When tetragonal Y2AgGe2 (yttrium silver germanide) (space group P4/mbm) is calculated with DFT-r2SCAN, the V/N is 21.7 A^3/atom.